Simulation summary

CuHf2Sb3 [P-4m2], Co substituting for Cu, 1 in 4 / PBE / lattice constant a 3.907 Å / lattice constant c 8.575 Å / mean distance from the doped site to its 8 nearest neighbours 2.798 Å / change in volume per atom -0.626 %
ordered CdS$_{0.75}$Se$_{0.25}$ [P3m1, trigonal] / r2SCAN / lattice constant a 4.207 Å / lattice constant c 13.69 Å
ordered Ge$_{0.25}$Si$_{0.75}$O$_2$ [Cmmm, orthorhombic], Sb substituting for Si (site 1 of 2), 1 out of 6 / PBEsol / lattice constant a 6.211 Å / lattice constant b 6.133 Å / lattice constant c 5.636 Å / mean distance from the doped site to its 6 nearest neighbours 2.044 Å / change in volume per atom 8.682 %
ordered InGa$_{0.5}$Al$_{0.5}$O$_3$ [Cm, monoclinic] / PBE / lattice constant a 12.62 Å / lattice constant b 3.238 Å / lattice constant c 6.029 Å
CaCu5-type lanthanum pentanickel [P6/mmm, hexagonal] / PBE / lattice constant a 5.002 Å / lattice constant c 3.983 Å / density 8.318 g/cm³ / mean distance to the nearest neighbour 2.531 Å / mean distance from Ni to its 6 nearest neighbours 2.468 Å [experimental value: a = 5.016, c = 3.983 Å (CaCu5 type, powder, refined composition La0.98Ni5.03, neutron diffraction), density 8.3 g/cm³ (298 K, as-cast)]
ordered Hf$_{0.5}$Zr$_{0.5}$O$_2$ [Pban, orthorhombic] / PBE / lattice constant a 5.100 Å / lattice constant b 5.254 Å / lattice constant c 5.099 Å / density 8.111 g/cm³ / mean distance to the nearest neighbour 2.062 Å
Zr$_2$Rh$_2$BiSb [R3m, rhombohedral] / PBE / lattice constant a 4.510 Å / lattice constant c 22.16 Å / density 9.177 g/cm³ / mean distance to the nearest neighbour 2.730 Å / shortest distance between two atoms 2.696 Å
TiSnS$_2$Te$_2$ [P3m1, trigonal], Bi substituting for Sn, 1 out of 4 / r²SCAN+D3(BJ) / lattice constant a 3.750 Å / lattice constant c 12.80 Å / mean distance from the doped site to its 3 nearest neighbours 2.728 Å / change in volume per atom 1.179 %
A15 Nb3Sn [Pm-3n], As substituting for Sn, 12.5% As / PBEsol / lattice constant a 5.235 Å / mean distance from the doped site to its 12 nearest neighbours 2.852 Å / change in volume per atom -1.174 %
ScIn3N4 [Pm-3m], Zr substituting for Sc, 1 in 4 / PBEsol / lattice constant a 4.626 Å / mean distance from the doped site to its 6 nearest neighbours 2.282 Å / change in volume per atom 1.460 %
Zr5C2N3 [R-3m] / PBE / lattice constant a 3.285 Å / lattice constant c 40.16 Å
TiPBr [P3m1], Si substituting for P, 1 in 9 / r²SCAN+D3(BJ) / lattice constant a 3.523 Å / lattice constant c 6.070 Å / mean distance from the doped site to its 3 nearest neighbours 2.528 Å / change in volume per atom -0.445 %
Co$_2$Pd [P$\bar{3}$m1, trigonal] / LDA / lattice constant a 2.568 Å / lattice constant c 6.143 Å / density 10.62 g/cm³ / mean distance to the nearest neighbour 2.434 Å / shortest distance between two atoms 2.367 Å
Al (aluminum), substitutional Pb dopant, x_Pb = 3.7% / PBE / lattice constant a 4.096 Å / mean distance from the doped site to its 12 nearest neighbours 2.983 Å / change in volume per atom 4.041 %
Sc$_3$In, (111)-oriented film, film thickness ~8 Å / PBEsol / lattice constant a 6.300 Å / mean distance to the nearest neighbour 3.116 Å / height between the outermost atoms 5.228 Å
ordered Hf$_{0.25}$Zr$_{0.25}$Ti$_{0.5}$O$_2$ [Cm, monoclinic], Pd substituting for Ti (6-fold site), x_Pd = 25% / r2SCAN / lattice constant a 12.72 Å / lattice constant b 3.900 Å / lattice constant c 6.769 Å / mean distance from the doped site to its 6 nearest neighbours 2.008 Å / change in volume per atom 0.852 %
LiTiO$_2$ [P4/mmm, tetragonal], H substituting for O (next to 4 Li and 2 Ti), 1 out of 16 / PBE / lattice constant a 2.965 Å / lattice constant c 4.010 Å / mean distance from the doped site to its 6 nearest neighbours 2.159 Å / change in volume per atom 0.518 %
PdAu [R$\bar{3}$m, rhombohedral] / LDA / lattice constant a 2.800 Å / lattice constant c 13.61 Å / density 16.35 g/cm³ / mean distance to the nearest neighbour 2.786 Å / shortest distance between two atoms 2.786 Å
NaCl-type calcium telluride / PBEsol / lattice constant a 6.297 Å / density 4.460 g/cm³ / mean distance to the nearest neighbour 3.149 Å / shortest distance between two atoms 3.149 Å [experimental value: a = 6.34 Å (rock-salt, 298 K), density 4.33 g/cm³ (B1)]
CoZn3O4 [Pm], Mg substituting for Zn (site 3 of 3), 1 in 12 / PBEsol / lattice constant a 5.206 Å / lattice constant b 3.210 Å / lattice constant c 5.592 Å / mean distance from the doped site to its 4 nearest neighbours 1.970 Å / change in volume per atom 0.071 %
D03 Mg$_3$Pr / PBE (remark: not the ground state) / lattice constant a 7.406 Å / density 3.496 g/cm³ / mean distance to the nearest neighbour 3.207 Å / mean distance from Mg to its 8 nearest neighbours 3.207 Å [experimental value: a = 7.39 Å (BiF3 (DO3) type), density 3.485 g/cm³ (Fe3Al type, single crystal)]
BiSbSeTe$_2$ [C2/m, monoclinic] / PBE+D3(BJ) / lattice constant a 19.82 Å / lattice constant b 4.233 Å / lattice constant c 7.348 Å / density 7.217 g/cm³ / mean distance to the nearest neighbour 2.996 Å / β of the conventional cell 97.01 °
MgGa$_3$ [P6$_3$/mmc, hexagonal] / r2SCAN / lattice constant a 5.815 Å / lattice constant c 4.908 Å
InSnO$_3$Br [Pmmm, orthorhombic] / PBEsol / lattice constant a 3.596 Å / lattice constant b 4.002 Å / lattice constant c 6.594 Å / density 6.324 g/cm³ / mean distance to the nearest neighbour 2.116 Å / mean distance from Br to its 4 nearest neighbours 2.690 Å
cuprite dicopper oxide / PBE / lattice constant a 4.297 Å / density 5.989 g/cm³ / mean distance to the nearest neighbour 1.861 Å / shortest distance between two atoms 1.861 Å [experimental value: a = 4.27 Å (cuprite, 299 K), density 6106 kg/m³, or 6.106 g/cm³ (cuprite)]
La$_2$ScAlO$_6$ [R$\bar{3}$, rhombohedral] / PBEsol / lattice constant a 5.556 Å / lattice constant c 13.36 Å / density 6.215 g/cm³ / mean distance to the nearest neighbour 2.026 Å / shortest distance between two atoms 1.913 Å
NbWS$_4$ [Cm, monoclinic] / r²SCAN+D3(BJ) / lattice constant a 12.22 Å / lattice constant b 3.255 Å / lattice constant c 5.650 Å / density 6.061 g/cm³ / mean distance to the nearest neighbour 2.416 Å / β of the conventional cell 98.97 °
ordered MoS$_{1.5}$Se$_{0.5}$ [R3m, rhombohedral], Fe substituting for Mo (next to 6 S), 1 out of 8 / PBE+D3(BJ) / lattice constant a 3.185 Å / lattice constant c 36.15 Å / mean distance from the doped site to its 6 nearest neighbours 2.333 Å / change in volume per atom -0.648 %
rhombohedral Al4C3 [R-3m], under +1.5% of biaxial strain in the (0001) plane / PBEsol / lattice constant a 3.389 Å / lattice constant c 24.93 Å [experimental value: unstrained Al4C3 (R-3m): a = 3.33, c = 24.89 Å (X-ray diffraction)]
Nb$_2$C (niobium subcarbide) [Pnma, orthorhombic] / PBEsol / lattice constant a 10.85 Å / lattice constant b 3.068 Å / lattice constant c 4.942 Å / density 7.986 g/cm³ / mean distance to the nearest neighbour 2.163 Å / shortest distance between two atoms 2.163 Å [experimental value: Nb2C (β, hexagonal): density 7.85 g/cm³ (X-ray density)]
Ta3SbO10 [Pmm2] / PBEsol / lattice constant a 3.853 Å / lattice constant b 3.854 Å / lattice constant c 13.03 Å
ordered In$_{0.5}$Ga$_{0.375}$Al$_{0.125}$N [P$\bar{4}$, tetragonal] / PBE / lattice constant a 4.781 Å / lattice constant c 9.529 Å